Task: estimate the DFT-PBEsol result for the (100) surface of FeCoNi (I4mm) (6.1 Å film).
Answer: surface energy 2.7 J/m2

Q: What does DFT-PBE give for the (110) cubic MnZn surface (Pm-3m, cubic) (12.5 Å thick film) (remark: doubtful: it includes the strain energy of another functional's geometry)?
A: The surface energy is 1.5 J/m2.

Q: What does PET-OMat-S (machine-learned potential) give for the (110) cubic Sr₂InPO₆ surface (Fm-3m, cubic) (10.9 Å thick film)?
A: The surface energy is 1.4 J/m2.

Q: What does PET-OMAD-S (machine-learned potential) give for the (010) orthorhombic WRuO₄ surface (Cmmm, orthorhombic) (6.8 Å thick film)?
A: The surface energy is 1.2 J/m2.